Simulation summary

monoclinic Y₂Mg₂Ge₃ (C2/m) | r²SCAN | per-atom electron population of the occupied Y(4d) states: 2.0 | centroid of the occupied Y 4d PDOS (E_F = 0): -2.08 eV | per-atom electron population of the occupied Ge(4s) states: 1.5 | centroid of the occupied Ge 4s PDOS (E_F = 0): -8.16 eV | per-atom electron population of the occupied Ge(4p) states: 3.6 | centroid of the occupied Ge 4p PDOS (E_F = 0): -1.88 eV
rhombohedral Sc₈CTe₄Se₃ (R3̄m) | r²SCAN | Fermi-level density of states: 0.40 per eV per atom
Ag2CuGaSe4 (I-4) | HSE06 | calculated band gap E_g: 0.00 eV
monoclinic Li₂MnI₅ (Cm) | r2SCAN+U+rVV10 | separation of the two highest valence bands in the VBM spin channel: 0.06 eV
orthorhombic ZnBeSe₂ (Pmn2₁) | r²SCAN | bulk modulus under hydrostatic loading: 71.4 GPa
1T-PdS2 (P-3m1) | r2SCAN+rVV10 | ΔH_f: -0.25 eV per atom [measured: PdS2 (Pbca): formation enthalpy = -81.2 kJ/mol (298 K)]
rhombohedral ordered Hf₀.₅Zr₀.₅Mn₂ (R3m) | r²SCAN | V/N: 16.1 Å^3/atom
SrCuGe (P-6m2) | r²SCAN | free-carrier plasma energy without interband screening: 4.77 eV | smallest eigenvalue of the unscreened plasma frequency tensor: 2.16 eV | energy of the lowest plasmon mode: 3.11 eV | transparency window width above the plasmon energy: 0.00 eV | plasmonic figure of merit −ε′/ε″ at 633 nm: 0.70 | α_s (opaque sample): 43 %
orthorhombic CaLaAgSe₂S (Cmcm) | r2SCAN+rVV10 | VB1–VB2 splitting: 0.07 eV
beta-Mn₂V₂O₇ (C2/m) | HSE06 | calculated smallest valence-to-conduction band separation at the same k-point: 2.18 eV [measured: Mn2V2O7 (phase not stated): smallest direct gap = 1.75 eV (film, optical, Tauc plot)]
orthorhombic PbICl (Pnma) | r2SCAN+rVV10 | mean Bader atomic volume of lead: 23.9 Å^3 | mean Bader atomic volume of iodine: 40.5 Å^3 | mean Bader atomic volume of chlorine: 25.9 Å^3
orthorhombic ordered Hg₀.₅Zn₀.₅S (Pmn2₁) | r²SCAN | single-crystal elastic constant C11: 97.6 GPa | single-crystal elastic constant C12: 36.5 GPa | single-crystal elastic constant C13: 55.5 GPa | single-crystal elastic constant C22: 114 GPa | single-crystal elastic constant C23: 60.0 GPa | single-crystal elastic constant C33: 85.9 GPa
tetragonal LaFe₂Ga₂B (P4/mmm) | r²SCAN | Re(ε) at 633 nm: 3.1 | absorptive part ε_2 of the complex permittivity for 633 nm light: 18
SrNi2RuGa4 (R-3m) | r²SCAN | free-carrier plasma energy without interband screening: 3.88 eV | smallest eigenvalue of the unscreened plasma frequency tensor: 1.64 eV | energy of the lowest plasmon mode: 14.00 eV | plasmonic figure of merit −ε′/ε″ at 633 nm: 0.27 | α_s (opaque sample): 47 % | visible light transmittance of a 10 nm film: 32 %
orthorhombic BaMnF₅ (P2₁2₁2₁) | HSE06 | maximum absolute local magnetic moment on Mn (atomic-sphere integration): 3.27 μ_B
monoclinic CaPt₂Bi₂ (P2₁/m) | r2SCAN+rVV10 | V/N: 24.5 Å^3/atom